Computed values

Task: estimate the r2SCAN result for Sc6GeAs3P2 [C2/m].
Answer: nearest-neighbour bond length d(Sc–P) 2.66 Å, nearest-neighbour bond length d(Sc–As) 2.69 Å and nearest-neighbour bond length d(Sc–Ge) 2.74 Å

Task: estimate the r2SCAN result for Sr2Ag5Ga4 [Fmmm, orthorhombic].
Answer: nearest-neighbour bond length d(Ag–Ga) 2.57 Å and nearest-neighbour bond length d(Sr–Ga) 3.34 Å

Q: What does r2SCAN give for CaPt3B [P-6m2, hexagonal]?
A: The nearest-neighbour bond length d(Pt–B) is 2.19 Å and the Ca–Ca nearest-neighbor distance is 3.00 Å.

Task: estimate the r²SCAN+U+rVV10 result for CuV2F12 [P-1].
Answer: nearest-neighbour bond length d(V–F) 1.71 Å and nearest-neighbour bond length d(Cu–F) 1.90 Å

Q: What does r2SCAN give for SrMgAu4Al2 [R-3m]?
A: The nearest-neighbour bond length d(Au–Al) is 2.67 Å, the nearest-neighbour bond length d(Mg–Au) is 2.69 Å and the nearest-neighbour bond length d(Sr–Au) is 3.25 Å.

Q: What does r2SCAN give for NaLi2(NH)(NH2) [Pm, monoclinic]?
A: The nearest-neighbour bond length d(N–H) is 1.02 Å, the nearest-neighbour bond length d(Li–N) is 1.96 Å and the nearest-neighbour bond length d(Na–N) is 2.58 Å.

Task: estimate the r2SCAN result for Ac2ScGaO6 [Fm-3m, cubic].
Answer: nearest-neighbour bond length d(Ga–O) 1.96 Å, nearest-neighbour bond length d(Sc–O) 2.05 Å and nearest-neighbour bond length d(Ac–O) 2.84 Å

Task: estimate the r²SCAN+rVV10 result for LiPdH2F8 [P-1, triclinic].
Answer: nearest-neighbour bond length d(H–F) 0.95 Å, nearest-neighbour bond length d(Pd–F) 1.85 Å and nearest-neighbour bond length d(Li–F) 1.93 Å

Task: estimate the r2SCAN result for Ba3Zn2Sn3 [Cmcm, orthorhombic].
Answer: nearest-neighbour bond length d(Zn–Sn) 2.73 Å and nearest-neighbour bond length d(Ba–Sn) 3.47 Å

Q: What does r2SCAN give for Au5GaSb [P4/mmm]?
A: The Au–Au nearest-neighbor distance is 2.89 Å, the nearest-neighbour bond length d(Au–Ga) is 2.89 Å and the nearest-neighbour bond length d(Au–Sb) is 2.89 Å.

Q: What does r2SCAN give for CoZn [P4/mmm, tetragonal]?
A: The Co–Co nearest-neighbor distance is 2.51 Å and the Zn–Zn nearest-neighbor distance is 2.51 Å.

Task: estimate the r2SCAN result for Am2O2(SO4) [C2/c, monoclinic].
Answer: nearest-neighbour bond length d(S–O) 1.47 Å and nearest-neighbour bond length d(Am–O) 2.33 Å